Calculated properties

[r2SCAN+rVV10] Cu(OH)Br (Pbca): largest local moment = 0.61 μB, saturation magnetization = 0.00 T, energy by which FM order is favored over the best competing order = -21 meV per magnetic atom
[r2SCAN meta-GGA] MgNpRuO6 (P-31c, no. 163): largest local moment = 1.97 μB, saturation magnetization = 0.55 T